{"compound": "Eu2Co2O2SeS", "space_group": "P3m1", "method": "r2SCAN meta-GGA", "product of resistivity and electron mean free path along the least favourable axis [×10⁻¹⁶ Ω m²]": 188, "current spin polarization [%]": 100}
{"compound": "HfS2", "space_group": "P21/m", "method": "r2SCAN meta-GGA", "Hf 5d orbital occupancy per atom": 2.6, "S 3p orbital occupancy per atom": 4.6, "occupied S 3p band centre relative to the VBM [eV]": -2.71}
{"compound": "VRu2Ir6", "space_group": "C2/m", "method": "r2SCAN meta-GGA", "average QTAIM charge of V [e]": 1.33, "average QTAIM charge of Ru [e]": 0.16, "average QTAIM charge of Ir [e]": -0.27}
{"compound": "Li3CeS3", "space_group": "R-3", "method": "HSE06 hybrid DFT", "computed electronic band gap [eV]": 3.4}